Simulation summary

1. orthorhombic AlRuCo3Ti3 (#20): r2SCAN magnetization M 0.25 μB/atom